Within r2SCAN, trigonal CaB4O6F2 [P-3] (NM calculation) is found to have a calculated least direct gap of 7.37 eV.